InMnGaF6 [P312] / AM05 / theoretical widest band gap in the vicinity of the Fermi level: 2.413 eV / theoretical energy gap between occupied and unoccupied states: 2.413 eV